Task: estimate the r2SCAN result for F6KLiPd (space group P312, #149).
Answer: CBM effective mass 20.00 m_e

Q: What does r2SCAN give for Cs3CmSb2O6 (space group P-3m1)?
A: The CBM effective mass is 1.70 m_e.

Task: estimate the r2SCAN result for FH2KMg (space group P4/mmm, #123).
Answer: CBM effective mass 0.45 m_e

Task: estimate the r2SCAN result for AgAsHg2O4 (space group Pbam, #55).
Answer: CBM effective mass 0.28 m_e

Task: estimate the r2SCAN+rVV10 result for Ag2PRbS4 (space group I-42m, #121).
Answer: CBM effective mass 0.27 m_e

Task: estimate the r2SCAN+rVV10 result for C4H4CdN10 (space group Pbcn, #60).
Answer: CBM effective mass 4.40 m_e

Q: What does r2SCAN+U give for CoNa3O3 (space group P-1, #2)?
A: The CBM effective mass is 3.80 m_e.

Q: What does r2SCAN+rVV10 give for γ-CaCl2·4H2O?
A: The CBM effective mass is 0.48 m_e.